Calculated properties

Formula, Space group, Case, Method, Remark, Result
copper germanium sulfide, #44, "N substitutional on S (next to 3 Cu and 1 Ge), substituted fraction x = 1/15", r²SCAN, -, "lattice constant a 3.673 angstrom; cell parameter along the b axis 11.00 angstrom; unit-cell parameter c 5.274 angstrom; doped-site bond distance d_avg, averaged over the 4 nearest neighbours 1.901 angstrom; relative change in volume per atom -2.960 %"
NbPt5Pd2, I4/mmm, "Mo substituting for Nb, 1 in 5", optB86b-vdW, doubtful: it includes the strain energy of another functional's geometry, substitution energy 1.7 eV
Al6 Ni1 Ru3(010) surface, #38, 8.6 Å thick film, HSE, -, E_vac − EF 4.7 eV
LiCaAs, -, "(001) film, about 8 Å thick", r²SCAN, -, ionization potential (IP) 2.7 eV
K1 Na1 O6 Ru2, #15, "Li substitutional on Na, x_Li = 25%", GGA-PBEsol, not the ground state, net spin magnetisation per cell 8 Bohr magnetons; maximum local spin moment 0.452 Bohr magnetons
CdI2-type tin diselenide, -, "Lu substitutional on Sn, substituted fraction x = 1/9", rVV10, -, substitution energy -2.6 eV
Ir1 Mg3 Zn8, #8, "neutral Mg vacancy (next to 1 Ir, 3 Mg and 12 Zn), 36-atom host supercell", r²SCAN, -, "near-Fermi-level density of states (DOS, window half-width ≈ 0.4 eV) 0.201 states/eV per atom"
Cd4HgO5, I4/m, "(001) surface, 9.4 Å film", r2SCAN+rVV10, doubtful: it includes the strain energy of another functional's geometry, E_surf 0.9 J/m²
TiTaRu2, Cmmm, "Fe substituting for Ru (site 1 of 2), 1 in 12", r²SCAN, -, "lattice constant a 6.210 angstrom; cell parameter along the b axis 18.67 angstrom; unit-cell parameter c 3.106 angstrom; doped-site bond distance d_avg, averaged over the 14 nearest neighbours 2.851 angstrom; relative change in volume per atom -0.325 %"
Al2 Cr3 Mo1 V6, #107, -, GGA-PBEsol, -, calculated band gap Eg 0.0 eV
TiRuCoAl, F-43m, "(110) surface, 8.3 Å film", LDA, -, "near-Fermi-level density of states (DOS, window half-width ≈ 0.2 eV) 0.571 states/eV per atom"
Ni3 Pt1 Sb4 Sr2, #115, -, BEEF-vdW, -, "near-Fermi-level density of states (DOS, window half-width ≈ 0.4 eV) 0.562 states/eV per atom"
Fe1 Mn2 Sn3, #65, "Zn substitutional on Sn (site 1 of 2), substituted fraction x = 1/18", GGA-PBEsol, -, substitution energy 1.1 eV
Al7 As4 P3, #1, "Ge substitutional on As (site 4 of 4), substituted fraction x = 1/8", r²SCAN, doubtful, substitution energy 2.2 eV
Mo7 Ta1(101̄0) surface, #166, 6.4 Å thick film, HSE, -, E_vac − EF 4.0 eV
Ge2 La1 Nd1 Ni4 Sb2, #74, -, PBEsol+DMFT, -, largest screened d-shell local moment in the paramagnetic phase 0.066 Bohr magnetons; largest instantaneous d-electron local moment 0.980 Bohr magnetons; ratio of the quasiparticle effective mass to the band mass 1.225